Computed values

At the RPBE level, Ta substituting for Ni at the Σ3 (112)[1-10] symmetric tilt grain boundary in CsCl-type NiAl (one solute atom per 0.80 nm²) (remark: not checked against measurements) shows an E_seg at the most stable segregation site, relative to a substitutional site in bulk NiAl (negative if bound) of -0.72 eV.